Simulation summary

[LAK on r2SCAN geometries] am-InGaZnO4, In atom (with a share of the trapped electrons; neighbours O at 2.11, 2.17 and 2.25 Å; nearest metal Zn at 2.56 Å; 3.93 Å from the defect) at interstitial H (charge -1; as a hydroxyl; nearest metals Ga at 2.3 Å, In at 2.4 Å, Ga at 2.4 Å, Ga at 2.6 Å and In at 3.0 Å) (remark: such values missed their lab check, which had only other elements; a learned potential made the glass; metals trap two of the electrons, and in HSE06 such forms are almost never as stable as charge +1; includes a lasting rearrangement of the glass): nuclear quadrupole interaction constant C_Q(¹¹⁵In) = -417 MHz, electric field gradient asymmetry parameter = 0.39